{"formula": "α-cristobalite SiO2(101) with 4.9 single silanols per nm²", "case": "band of the bend of OH bonded to Hf (mixed with the torsion of OH bonded to Si; one mode per cell) at the reacting site after the step O-HfCl3* + H2O → O-HfCl2(OH)* + HCl (earlier: HfCl4 binds at O-H and loses Cl as HCl), 1.6 nm² cell", "xc": "PBEsol", "remark": "such values missed their lab check in r2SCAN+rVV10; the product may have lower forms", "harmonic wavenumber [cm-1]": 633}
{"formula": "a 3-atom Ru cluster on Ru(0001), with a quarter layer of O in hcp hollows (2×2)", "case": "lowest form found, including any reaction with the surface", "xc": "r2SCAN+rVV10", "remark": "it reacts with the surface, and a lower structure may well be missing; the slab's magnetism may be an artefact", "shortest Ru-Ru distance within the cluster [Å]": 2.43, "shortest distance to a surface O atom [Å]": 2.02, "net Bader charge on the cluster [e]": 1.08, "net Hirshfeld spin moment on the cluster [μB]": 0.0, "adhesion energy against the free cluster frozen in this shape (positive if bound) [eV]": 9.99}
{"formula": "pristine Mo(110)", "case": "H2 adsorbed on a full inhibitor layer of hexafluoroacetylacetone (enol) (bound by Hhfac → C5HO2F6* + ½ H2; 2.6 per nm²), surface cell area 1.54 nm², p = 10 Pa", "xc": "transition-state theory on rev-vdW-DF2//r2SCAN+rVV10", "remark": "r2SCAN+rVV10 missed its lab check on layers' densities and losses", "log10 of the equilibrium fractional coverage by the intact molecule, ignoring reactions (250 °C)": -7.2}
{"formula": "BN", "sg": "P63mc", "case": "slip by 1/3[2-1-10] on the (0001) plane, shuffle set", "xc": "PBEsol on r2SCAN geometries", "remark": "not checked against measurements", "unstable stacking fault energy (also relaxed sideways) [mJ/m²]": 6776}